Simulation summary

Crystal & Symmetry & Functional & Result \\
\hline
SrTeO$_3$ & P6$_3$mc & PBE & formation energy per atom -1.88 eV/atom \\
SrEuBe$_2$Si$_2$ & P$\bar{3}$m1 & r2SCAN & modulus of rigidity (G) 55.7 GPa; Young's modulus (Y) 129 GPa \\